## clean InP(110) surface, etch step *InCl + HCl(g) → *InCl-Cl + H (on 1 P), where Cl is shared with In (HCl splitting its H-Cl bond; once the site has reacted with 1 HCl), surface unit cell of 1.47 nm²
r2SCAN+rVV10 results
remark: the product is barely a minimum
length of the new In-Cl bond in the product: 2.58 Å